Calculated properties

[RPBE] LaPd₂Si₂ in I4/mmm, in the LaMn₂Si₂ lattice: density of states within about 0.2 eV of the Fermi level = 0.728 states/eV per atom